Calculated properties

When a vacancy on the mercury sublattice (V_Hg) in Hg2MgTe3 (Cmc2_1, No. 36) (under the most favorable growth conditions for the defect) is calculated with r²SCAN+rVV10 with HSE06 band edges, the energy of defect formation with the Fermi level at the gap centre is 1.17 eV.